DFT results

r2SCAN run on trigonal intermetallic Mg7Ag2Ga (P3m1, no. 156) finished: real part of the dielectric function at 633 nm = -17, imaginary part of the dielectric constant at a wavelength of 633 nm = 31
r2SCAN+U run on cubic rubidium nickel fluoride RbNi2F6 (Fd-3m, no. 227) finished: real part of the dielectric function at 633 nm = 1.2, imaginary part of the dielectric constant at a wavelength of 633 nm = 0.33
r2SCAN+rVV10 run on AuSiTe (C2/m) finished: real part of the dielectric function at 633 nm = 6.4, imaginary part of the dielectric constant at a wavelength of 633 nm = 11
r2SCAN run on rhombohedral intermetallic YPd3Al9 (R32, no. 155) finished: real part of the dielectric function at 633 nm = 7.8, imaginary part of the dielectric constant at a wavelength of 633 nm = 22
r2SCAN run on Mg2NiGa2 (C2/m) finished: real part of the dielectric function at 633 nm = -8.6, imaginary part of the dielectric constant at a wavelength of 633 nm = 16
r2SCAN run on Ni6CuB2 (Immm) finished: real part of the dielectric function at 633 nm = -8.7, imaginary part of the dielectric constant at a wavelength of 633 nm = 22
r2SCAN+rVV10 run on tetragonal yttrium bismuth antimonide Y2BiSb (I41/amd, no. 141) finished: real part of the dielectric function at 633 nm = 8.9, imaginary part of the dielectric constant at a wavelength of 633 nm = 12
r2SCAN+rVV10 run on La4NTeSe2 (Cmcm) finished: real part of the dielectric function at 633 nm = 1.7, imaginary part of the dielectric constant at a wavelength of 633 nm = 3.9
r2SCAN run on Co8RhS8 (Fm-3m) finished: real part of the dielectric function at 633 nm = 5.0, imaginary part of the dielectric constant at a wavelength of 633 nm = 25
r2SCAN run on tetragonal strontium magnesium germanide SrMgGe (P4/nmm, no. 129) finished: real part of the dielectric function at 633 nm = 22, imaginary part of the dielectric constant at a wavelength of 633 nm = 14
r2SCAN run on rhombohedral intermetallic Sc4IrPd2Ag (R-3m, no. 166) finished: real part of the dielectric function at 633 nm = -3.5, imaginary part of the dielectric constant at a wavelength of 633 nm = 9.7
r2SCAN run on tetragonal intermetallic Mg4IrAg3 (P4/mmm, no. 123) finished: real part of the dielectric function at 633 nm = -14, imaginary part of the dielectric constant at a wavelength of 633 nm = 15